Computed values

We ran SevenNet-0 (machine-learned potential) on a CoAuCu₄Sn₆(100) slab (space group C2/m, no. 12) (d_slab = 6.2 Å) and found that its surface energy is 0.77 J/m2.

We ran r2SCAN on a wurtzite indium monobismuthide(11-20) slab (d_slab = 9.5 Å) and found that its mean distance to the nearest neighbour is 2.901 Å, its distance between the film's outermost nuclei is 7.687 Å and its shortest distance between two atoms is 2.888 Å.